First-principles data

Task: estimate the EAM (force field) result for L12 Pd3Pt.
Answer: isotropic aggregate V_P 4.684 km s⁻¹, transverse wave speed c_T in a polycrystalline solid 2.031 km s⁻¹ and θ_D^el 279.3 K

Q: What does DFT (r2SCAN) give for O2 Si1 [Cc]?
A: The electron effective mass m* is 0.55 mₑ.
In the lab, O2 Si1 (amorphous) shows an electron mass of 0.5 m_e (film, tunnelling effective mass, thermally grown thin oxide, Fowler-Nordheim tunnelling).

Q: What does DFT (PBE) give for MnCoNi6 [C2/m] (+1% biaxial strain in the (001) plane)?
A: The net magnetic moment μ is 1.09 μB per atom.

Q: What does DFT (LDA) give for Ge1 O8 Si2 Sn1 [P2/m] (+0.75% biaxial strain in the (001) plane)?
A: The electron effective mass m* is 0.31 mₑ.